Within PET-MAD-S 1.6 (machine-learned potential), Sn2Ca2SrBa (space group Pmn2_1) is found to have a transverse speed of sound in a polycrystal of 2.090 km/s and an elastic Debye temperature of 208.3 K.
Within LDA, Al(Ga) in SnGaMg5 (space group P4/mmm) (sublattice concentration 1/8) (remark: doubtful: it includes the strain energy of another functional's geometry) is found to have a substitution energy of 0.7 eV.